With r²SCAN, we obtain for CuIr18O40 in Pmm2 (remark: the magnetic order is undecided) a maximum local magnetic moment of 0.67 μB, a magnetization of 0.03 T, a Fermi-level spin polarization magnitude of 4 % and a ferromagnetic stabilization energy relative to the lowest competing magnetic order of 3 meV per magnetic atom.
With r²SCAN, we obtain for CaSc22TcSe24S24 in P1 (remark: the magnetic order is undecided) a maximum local magnetic moment of 2.00 μB and a ferromagnetic stabilization energy relative to the lowest competing magnetic order of -1 meV per magnetic atom.
Calculations on ThCoGa in P4/nmm with r²SCAN yield a maximum local magnetic moment of 1.16 μB, a magnetization of 0.00 T, a Fermi-level spin polarization magnitude of 0.00 % and a ferromagnetic stabilization energy relative to the lowest competing magnetic order of -24 meV per magnetic atom.
With r²SCAN, we obtain for VCoPt2 in I4/mmm (remark: the magnetic order is undecided) a maximum local magnetic moment of 1.96 μB, a magnetization of 0.00 T, a Fermi-level spin polarization magnitude of 0.00 % and a ferromagnetic stabilization energy relative to the lowest competing magnetic order of 0.0 meV per magnetic atom.